HfLuRbO4 in Pmc2_1, No. 26 / HSEsol / bandgap calculated with spin–orbit coupling (SOC) 5.58 eV / E_hull (compound itself excluded from the hull) 25 meV atom⁻¹
Al3CuMn4 in I4/mmm, No. 139 / r²SCAN / magnetic moment 1.52 Bohr magnetons per atom
CaHfB2O6 in Pmn2_1, No. 31 / PBE / volume per atom 10.8 A^3/atom
TiZrS6 in Pm, No. 6 / r2SCAN+rVV10 / ρ_calc 3.48 g/cm3 / E_hull (compound itself excluded from the hull) 17 meV atom⁻¹ / cohesive energy 4.95 eV atom⁻¹
GdSeF in P4/nmm / r²SCAN / K0 98 GPa
WSi2N4 in P63/mmc / r2SCAN+rVV10 / formation energy from the elements -1.17 eV atom⁻¹
Rb2CoCrO4 in I-4 / PBE / maximum atomic magnetic moment μ_max 2.10 μ_B / spontaneous magnetization 0.09 T / absolute spin polarisation at the Fermi level 100 %
AgLiF6 in R-3, No. 148 / HSE06 / computed band-gap energy 3.39 eV
MnCs2I4 in P2_1/m, No. 11 / r2SCAN+U+rVV10 / volume per atom 46.4 A^3/atom
Ta3WC3 in R3m, compare: mixture / LDA against the same mixture / E(compound) − E(competing-phase mixture) in DFT-LDA 23 meV atom⁻¹
MnNi4O5 in C2/m, No. 12 / r2SCAN+U / volume per atom 9.5 A^3/atom
Ni2Co2P in P4/nmm, No. 129 / r²SCAN / ρ_calc 7.87 g/cm3 / E_hull (compound itself excluded from the hull) 155 meV atom⁻¹ / cohesive energy 4.60 eV atom⁻¹ / density of states at the Fermi level 0.90 per eV per atom
calcium sulfate (CaSO4) in I-42m, No. 121 / HSE06 / formation energy from the elements -2.27 eV atom⁻¹; vs experiment: CaSO4 (Cmcm): formation enthalpy = -1432.7 kJ/mol, or -2.4748 eV/atom (298 K)
manganese(II) oxide (MnO) in Pmmn, No. 59, transition: Néel / r2SCAN+U fit to orders, mean field / mean-field Néel temperature T_N from energy mapping 404 K
GaAc2RbS5 in I4/mcm, No. 140 / r²SCAN / ρ_calc 5.32 g/cm3 / E_hull (compound itself excluded from the hull) 30 meV atom⁻¹ / cohesive energy 4.76 eV atom⁻¹
SrScO(BO3) in Pnma / r²SCAN / formation energy from the elements -3.31 eV atom⁻¹